DFT results

DFT-LDA predicts that rhombohedral Mg2BiBr (space group R3m) (remark: without LO-TO splitting) has a highest Γ-point phonon frequency of 268 1/cm. DFT (PBE) predicts that orthorhombic Ba2OI2 (space group Ibam) (-2.25% biaxial strain in the (001) plane) has a volume of 36.2 Å³/atom.